DFT results

Within r2SCAN, MoTc4BeSi2 (space group I4/mcm) is found to have a volume of 13.0 Å³/atom. Within Boltzmann equation in PET-MAD, on a structure that the potential relaxed and DFT didn't, orthorhombic zinc germanium dinitride (space group Pmc21) (temperature: 300, grain: 20) is found to have a mean lattice thermal conductivity in grains of 20 nm at 300 K by the Boltzmann equation in a learned potential of 9.91 W/(m K). Within r2SCAN, monoclinic ReDy6O12 (space group P21/c) is found to have a formation energy of -3.47 eV/atom. 2H-copper(I) aluminate (space group P63/mmc) (temperature: 300, grain: 20, mass of: Cu, mass: 107.9) was studied in Boltzmann equation in r2SCAN, with Cu's mass set to 107.9, where its share of the lattice thermal conductivity that is tunnelling between modes at 300 K by the Boltzmann equation in r2SCAN, with one element's mass changed equals 0.34 %, its share of the heat-carrying phonons' scattering that is by four-phonon collisions at 300 K by the Boltzmann equation in r2SCAN, with one element's mass changed equals 7.3 %, its free path beyond which half of the heat is carried at 300 K by the Boltzmann equation in r2SCAN, with one element's mass changed equals 99.9 nm, its lattice thermal conductivity along a at 300 K by the Boltzmann equation in r2SCAN, with one element's mass changed equals 55.04 W/(m K), its lattice thermal conductivity along b at 300 K by the Boltzmann equation in r2SCAN, with one element's mass changed equals 55.04 W/(m K) and its lattice thermal conductivity along c at 300 K by the Boltzmann equation in r2SCAN, with one element's mass changed equals 72.66 W/(m K). Within HSE06, pyrite-type stannic oxide (space group Pa-3) is found to have a net magnetic moment of 0.00 μB/atom. Within r2SCAN, tetragonal BeSr4Si3B2O14 (space group P-421m) (NM calculation) is found to have a formation energy of -3.11 eV/atom. Within HSE06, CuTi3S6 (space group R-3) is found to have a density of 3.72 g/cm³. Within r2SCAN+rVV10, trigonal AlGa3As4 (space group P3m1) is found to have a volume of 22.6 Å³/atom.